crystal & space group & functional & result & expt. \\
\hline
Ta2IrB6 & P-6m2 & DFT (PBE) & density ρ 11.80 g/cm3; decomposition energy (negative if stable) 36 meV per atom; E_coh 7.24 eV/atom; Fermi-level density of states 0.43 per eV per atom & - \\
scandium(III) selenide & Fddd & r²SCAN+rVV10 & density ρ 4.55 g/cm3; E_coh 5.28 eV/atom & density = 4.55 g/cm³ (Sc2S3 type, orthorhombic, 298 K), cohesive energy = 4.91 eV per atom (heats of formation) \\
Na3Nb2O4 & R-3m & r2SCAN meta-GGA & density ρ 4.69 g/cm3; decomposition energy (negative if stable) 58 meV per atom; E_coh 5.19 eV/atom; Fermi-level density of states 0.04 per eV per atom & - \\
F6LiRbSi & P312 & r2SCAN meta-GGA & density ρ 2.97 g/cm3; decomposition energy (negative if stable) 18 meV per atom; E_coh 4.72 eV/atom & - \\
CrH5K3 & P4/mmm & r2SCAN meta-GGA & density ρ 1.66 g/cm3; E_coh 2.09 eV/atom & - \\
MnNi4Zr & F-43m & r2SCAN meta-GGA & density ρ 8.24 g/cm3; E_coh 4.98 eV/atom; Fermi-level density of states 0.619 per eV per atom & - \\
Cr2TiO6 & C2/c & DFT (PBE) & density ρ 4.17 g/cm3; decomposition energy (negative if stable) 63 meV per atom; E_coh 5.81 eV/atom; Fermi-level density of states 0.20 per eV per atom & - \\
BaZnPH & P4/nmm & r2SCAN meta-GGA & density ρ 4.82 g/cm3; decomposition energy (negative if stable) 60 meV per atom; E_coh 3.09 eV/atom & - \\
HfOF2 & P21/c & DFT (PBE) & density ρ 7.09 g/cm3; decomposition energy (negative if stable) -8 meV per atom; E_coh 6.59 eV/atom & - \\
CCd2F2N2 & P2/m & DFT (PBEsol) & density ρ 5.06 g/cm3 & - \\
MoNi & P4/mmm & r2SCAN meta-GGA & density ρ 9.95 g/cm3; E_coh 5.09 eV/atom; Fermi-level density of states 1.04 per eV per atom & - \\
Li3Ni5O10 & C2/m & r²SCAN+U & density ρ 4.71 g/cm3; decomposition energy (negative if stable) 67 meV per atom & - \\